{"compound": "Ru(10-10) with 1.1 Cl/nm² on the terrace", "system": "etch step *RuOCl2 + *Cl → RuOCl3(g) (the Ru is an adatom, and takes Cl from the terrace), A = 0.92 nm² per surface cell", "method": "r2SCAN+rVV10", "remark": "r2SCAN+rVV10's magnetism here may be an artefact", "Ru-Cl separation at the saddle point (bond formed in the reaction) [Å]": 3.31, "ruthenium-chlorine distance in the transition-state geometry, for the bond that breaks [Å]": 3.71, "minimum possible magnitude of the TS imaginary frequency [cm^-1]": 68}